First-principles data

Zn4Ca2GeSi3 (C222), substitutional As on the Si site (5-fold site), substituted fraction x = 1/9 by r2SCAN meta-GGA -> substitution energy E_sub -0.71 eV